triarsenic acid in No. 2, neutral V_{H} (site 1 of 3), supercell of 36 atoms | r²SCAN+D3(BJ) | average nearest-neighbor outward relaxation at the defect site: 0.075 Å | largest atomic shift in the host crystal: 0.308 Å
tetragonal ZrOS in P4/nmm, neutral Zr vacancy, 48-atom cell | DFT-PBE | average nearest-neighbor outward relaxation at the defect site: 0.116 Å | largest atomic shift in the host crystal: 0.593 Å